{"formula": "the reactant complex of the gas-phase abstraction Al(C2H5)3 + Cl → Al(CH3CH)(C2H5)2 + HCl", "case": "doublet", "xc": "PBE0-D3(BJ)//ωB97X-D3(BJ)", "remark": "not checked against measurements", "ΔH(298 K) relative to separated reactants [kJ/mol]": -247.9}
{"formula": "reactant complex of the gas-phase oxidative addition CuCp + HCl → CuHCpCl", "case": "singlet state", "xc": "PBE0-D3(BJ)//ωB97X-D3(BJ)", "remark": "not checked against measurements", "ΔH(298 K) relative to separated reactants [kJ/mol]": -69.1}
{"formula": "MoOCl2F2···HF precursor complex on the gas-phase protolysis pathway to MoOClF3 + HCl", "case": "singlet state", "xc": "ωB97M-V//ωB97X-D3(BJ)", "remark": "not checked against measurements", "ΔH(298 K) relative to separated reactants [kJ/mol]": -30.3}
{"formula": "reactant complex of the gas-phase abstraction Ti(CH3CH(CH3)O)4 + OH → Ti(CH3CH(CH3)O)3(CH3C(CH3)O) + H2O", "case": "doublet state", "xc": "r2SCAN-D4//ωB97X-D3(BJ)", "remark": "not checked against measurements", "ΔH(298 K) relative to separated reactants [kJ/mol]": -32.5}
{"formula": "the reactant complex of the gas-phase ligand exchange SiHCl(CH3)2 + BH3 → SiH2ClCH3 + BH2CH3", "case": "singlet", "xc": "r2SCAN-D4//ωB97X-D3(BJ)", "remark": "not checked against measurements", "ΔH(298 K) relative to separated reactants [kJ/mol]": -78.3}
{"formula": "reactant complex of the gas-phase protolysis Pt(CH3)2(cod) + CH3CH2OH → Pt(CH3CH2O)(CH3)(cod) + CH4", "case": "singlet; cod: 1,5-cyclooctadiene", "xc": "PW6B95-D3(BJ)//ωB97X-D3(BJ)", "remark": "not checked against measurements", "ΔH(298 K) relative to separated reactants [kJ/mol]": -27.0}
{"formula": "encounter complex of Ru(CH2CHCHCH2)(CO)2 and HBr en route to the oxidative-addition product RuH(CH2CHCHCH2)Br(CO)2 in the gas phase", "case": "singlet state", "xc": "ωB97M-V//ωB97X-D3(BJ)", "remark": "not checked against measurements", "ΔH(298 K) relative to separated reactants [kJ/mol]": -50.2}
{"formula": "encounter complex of AlF3 and (CH3)3CNH2 in the gas-phase protolysis yielding Al((CH3)3CNH)F2 and HF", "case": "singlet state", "xc": "PBE0-D3(BJ)//ωB97X-D3(BJ)", "remark": "not checked against measurements", "ΔH(298 K) relative to separated reactants [kJ/mol]": -188.4}
{"formula": "product complex (PC) for the ligand exchange RhF6(g) + TiCl4(g) → RhClF5(g) + TiCl3F(g)", "case": "quartet electronic state", "xc": "PBE0-D3(BJ)//ωB97X-D3(BJ)", "remark": "not checked against measurements", "ΔH(298 K) relative to separated reactants [kJ/mol]": -187.3}
{"formula": "WCl2F3···HF precursor complex on the gas-phase protolysis pathway to WClF4 + HCl", "case": "doublet state", "xc": "ωB97M-V//ωB97X-D3(BJ)", "remark": "not checked against measurements; strong spin-orbit coupling is left out", "ΔH(298 K) relative to separated reactants [kJ/mol]": -47.9}
{"formula": "reactant complex of the gas-phase protolysis Rh(C2H4)2Cp + HBr → Rh(C2H4)2Br + CpH", "case": "singlet state", "xc": "PW6B95-D3(BJ)//ωB97X-D3(BJ)", "remark": "not checked against measurements", "ΔH(298 K) relative to separated reactants [kJ/mol]": -28.8}
{"formula": "Ta(CH3)3Cl2···CH3OH precursor complex on the gas-phase protolysis pathway to Ta(CH3O)(CH3)3Cl + HCl", "case": "singlet state", "xc": "PBE0-D3(BJ)//ωB97X-D3(BJ)", "remark": "not checked against measurements", "ΔH(298 K) relative to separated reactants [kJ/mol]": -25.6}
{"formula": "the reactant complex of the gas-phase abstraction MoH2(EtCp)2 + CH3 → MoH(EtCp)2 + CH4", "case": "doublet", "xc": "PBE0-D3(BJ)//ωB97X-D3(BJ)", "remark": "not checked against measurements", "ΔH(298 K) relative to separated reactants [kJ/mol]": -2.3}
{"formula": "WO(OH)F3···H2O precursor complex on the gas-phase protolysis pathway to WO(OH)2F2 + HF", "case": "singlet state", "xc": "PW6B95-D3(BJ)//ωB97X-D3(BJ)", "remark": "not checked against measurements", "ΔH(298 K) relative to separated reactants [kJ/mol]": -71.0}
{"formula": "the reactant complex of the gas-phase ligand exchange Pt(CH3)2(cod) + Al(N(CH3)2)3 → Pt(N(CH3)2)(CH3)(cod) + Al(N(CH3)2)2(CH3)", "case": "singlet; cod: 1,5-cyclooctadiene", "xc": "PBE0-D3(BJ)//ωB97X-D3(BJ)", "remark": "not checked against measurements", "ΔH(298 K) relative to separated reactants [kJ/mol]": -34.6}
{"formula": "Ti(OH)3Cl···H2O precursor complex on the gas-phase protolysis pathway to Ti(OH)4 + HCl", "case": "singlet state", "xc": "PBE0-D3(BJ)//ωB97X-D3(BJ)", "remark": "not checked against measurements", "ΔH(298 K) relative to separated reactants [kJ/mol]": -33.7}
{"formula": "Zn(C2H5)(NH2)···NH3 precursor complex on the gas-phase protolysis pathway to Zn(NH2)2 + C2H6", "case": "singlet state", "xc": "ωB97M-V//ωB97X-D3(BJ)", "remark": "not checked against measurements", "ΔH(298 K) relative to separated reactants [kJ/mol]": -42.7}
{"formula": "pre-reaction complex of the gas-phase ligand exchange IrH(CO)4 + Zn(C2H5)2 → Ir(C2H5)(CO)4 + ZnH(C2H5)", "case": "singlet state", "xc": "r2SCAN-D4//ωB97X-D3(BJ)", "remark": "not checked against measurements", "ΔH(298 K) relative to separated reactants [kJ/mol]": -15.6}
{"formula": "reactant complex of the gas-phase ligand exchange Co(tmeda)Cl2 + SiH3N(CH3)2 → Co(N(CH3)2)(tmeda)Cl + SiH3Cl", "case": "quartet; tmeda: tetramethylethylenediamine", "xc": "ωB97M-V//ωB97X-D3(BJ)", "remark": "not checked against measurements", "ΔH(298 K) relative to separated reactants [kJ/mol]": -39.5}
{"formula": "product complex (PC) for the ligand exchange Mo(CH2CHCH2)4(g) + AlH3(g) → MoH(CH2CHCH2)3(g) + AlH2(CH2CHCH2)(g)", "case": "singlet state", "xc": "r2SCAN-D4//ωB97X-D3(BJ)", "remark": "not checked against measurements", "ΔH(298 K) relative to separated reactants [kJ/mol]": -144.8}
{"formula": "NbClF4···HCl precursor complex on the gas-phase protolysis pathway to NbCl2F3 + HF", "case": "singlet state", "xc": "ωB97M-V//ωB97X-D3(BJ)", "remark": "not checked against measurements", "ΔH(298 K) relative to separated reactants [kJ/mol]": -23.3}
{"formula": "reactant complex of the gas-phase ligand exchange Hf(N(CH3)2)3Cp + SiH2Cl2 → Hf(N(CH3)2)2CpCl + SiH2ClN(CH3)2", "case": "singlet state", "xc": "PBE0-D3(BJ)//ωB97X-D3(BJ)", "remark": "not checked against measurements", "ΔH(298 K) relative to separated reactants [kJ/mol]": -35.5}
{"formula": "pre-reaction complex of the gas-phase ligand exchange SnH2(CH3)2 + BH3 → SnH3(CH3) + BH2CH3", "case": "singlet state", "xc": "r2SCAN-D4//ωB97X-D3(BJ)", "remark": "not checked against measurements", "ΔH(298 K) relative to separated reactants [kJ/mol]": -84.6}
{"formula": "the product complex of the gas-phase ligand exchange TaHI4 + AlH3 → TaH2I3 + AlH2I", "case": "singlet", "xc": "ωB97M-V//ωB97X-D3(BJ)", "remark": "not checked against measurements", "ΔH(298 K) relative to separated reactants [kJ/mol]": -133.2}